crystal	space group	theory	result
Cl4FK2V	No. 123	OFR2	density of states within about 0.2 eV of the Fermi level 0.362 states/eV per atom; spin polarisation near the Fermi level 100 %; largest spin moment on one atom 1.834 μB
BiHMgRa	No. 156	SCAN+rVV10	hole mass (harmonic mean over directions) 0.313 m_e